crystal  symmetry  theory  E_form [eV per atom]
TiNb2Mn3  P4/mmm  PBEsol  -0.22